[HSE06 on r²SCAN geometries] 3C-SiC (F-43m) with Cd on 3.12% of the C sites (1.5×10²¹ cm⁻³), periodic array of neutral dopants, at the undoped r2SCAN lattice, no spin-orbit coupling (remark: not checked against measurements): calculated mean energy of the second-lowest majority-spin Cd p level in the gap (above the valence band edge) = 2.17 eV, calculated bottom of the second-lowest majority-spin Cd p level in the gap (above the valence band edge) = 2.17 eV, calculated top of the second-lowest majority-spin Cd p level in the gap (above the valence band edge) = 2.17 eV, filling of the second-lowest majority-spin Cd p level in the gap = 100 %, share on Cd of the second-lowest majority-spin Cd p level in the gap = 28 %